First-principles data

formula	symmetry	case	theory	remark	result
TiNbCo6	Fm-3m	Hf_Ti, 1 in every 4 substituted	PBEsol	-	electronic density of states near the Fermi level (within about 0.4 eV) 1.254 states/eV per atom
ordered Rh3Mg2In0.5Ga0.5	I4/mmm	-	r2SCAN+SOC	-	electronic density of states near the Fermi level (within about 0.4 eV) 0.421 states/eV per atom
Y2CoNi4Ge3	P-4m2	Al substituting for Ge (5-fold site), 1 in 9	PBEsol	doubtful: it relaxed to a cell whose proportions differ from the given one's by over 8%	electronic density of states near the Fermi level (within about 0.4 eV) 0.812 states/eV per atom; spin polarization P close to the Fermi level -19.53 %; total magnetic moment per cell 6.188 μB; maximum spin magnetic moment on a single atom 1.592 μB
Ba5Zn3Cd3	P-6m2	-	LDA	-	electronic density of states near the Fermi level (within about 0.4 eV) 0.880 states/eV per atom
A15 W	-	Mg_W (12-fold site), 1 in every 32 substituted	TPSS	-	electronic density of states near the Fermi level (within about 0.4 eV) 0.486 states/eV per atom
Sr4IrPd	C2/c	-	r2SCAN	-	electronic density of states near the Fermi level (within about 0.4 eV) 0.483 states/eV per atom
Ti3Ir2NiInAl2	Amm2	neutral V_Ti (site 2 of 2), simulation box of 27 atoms	r2SCAN+rVV10	-	electronic density of states near the Fermi level (within about 0.4 eV) 0.541 states/eV per atom
TiPt2S2Se4	P-3m1	I_Se (site 1 of 2), 1 in every 16 substituted	r2SCAN+D3(BJ)	-	electronic density of states near the Fermi level (within about 0.4 eV) 0.410 states/eV per atom